Calculated properties

According to HSE06, a (001) slab of TiNb2Si6 [C222] (6.6 Å film) has an average DOS within approximately ±0.2 eV of the Fermi level of 0.721 states/eV per atom.

According to vdW-DF3-opt1, the (10-10) surface of Y3CuAl5 [P-62m] (18.1 Å film) has an average DOS within approximately ±0.2 eV of the Fermi level of 0.439 states/eV per atom.

According to HISS+SOC, a (100) film of AuIn3 (about 10 Å thick, with Sn for the outermost In) has an average DOS within approximately ±0.2 eV of the Fermi level of 0.390 states/eV per atom.

According to PBEsol, a (110) slab of Ca3Au4Ge2 [C2/m] (8.2 Å film) has an average DOS within approximately ±0.2 eV of the Fermi level of 0.410 states/eV per atom.

According to r2SCAN, a (111)-oriented film of Y2Ni6B (about 9 Å thick (on the ordered crystal's own axes)) has an average DOS within approximately ±0.2 eV of the Fermi level of 0.497 states/eV per atom.

According to PBEsol, a (100) slab of SrCaNb2O6 [I-42m] (11.2 Å film) has an average DOS within approximately ±0.2 eV of the Fermi level of 0.360 states/eV per atom.

At the HSE06 level, the (10-10) surface of Nb4V2Mo3 [P-3m1] (15.5 Å film) shows an average DOS within approximately ±0.2 eV of the Fermi level of 0.808 states/eV per atom.

According to PBEsol, a (11-20)-oriented film of SrCu (about 8 Å thick) has an average DOS within approximately ±0.2 eV of the Fermi level of 0.526 states/eV per atom.

At the LDA level, the (100) surface of Ba3IrO7 [P4/mbm] (11.6 Å film) shows an average DOS within approximately ±0.2 eV of the Fermi level of 0.855 states/eV per atom, a spin polarization near the Fermi level of 24.28 % and a highest spin magnetic moment among all atomic sites of 0.407 Bohr magnetons.

At the HSE06 level, the (110) surface of TaV2Ru [F-43m] (6.5 Å film) shows an average DOS within approximately ±0.2 eV of the Fermi level of 0.631 states/eV per atom.

At the r²SCAN+rVV10 level, a (100) slab of Sr2In2Al [C2/m] (10.4 Å film) shows an average DOS within approximately ±0.2 eV of the Fermi level of 0.826 states/eV per atom.

At the PBEsol level, BaPdSn3 [I4mm] shows an average DOS within approximately ±0.2 eV of the Fermi level of 0.343 states/eV per atom.

At the LDA level, a (100) slab of WTiSi2 [Pmn2_1] (6.0 Å film) shows an average DOS within approximately ±0.2 eV of the Fermi level of 0.682 states/eV per atom.

According to PBEsol, V4NiGa [Cmmm] has an average DOS within approximately ±0.2 eV of the Fermi level of 0.725 states/eV per atom, a G_VRH of 77.65 GPa, a VRH-averaged elastic modulus E of 205.6 GPa, a Poisson's ratio from the Hill-averaged bulk and shear moduli of 0.324, a longitudinal sound velocity v_l (polycrystalline) of 6.383 km s⁻¹ and a speed of sound (shear waves, polycrystal) of 3.257 km s⁻¹.

According to HSE06, a (001) film of HfNb2Ge (about 8 Å thick (on the ordered crystal's own axes), with V for the outermost Nb) has an average DOS within approximately ±0.2 eV of the Fermi level of 0.631 states/eV per atom.

At the r²SCAN+rVV10 level, Ni3InAl2 [P4/mmm] shows an average DOS within approximately ±0.2 eV of the Fermi level of 0.354 states/eV per atom.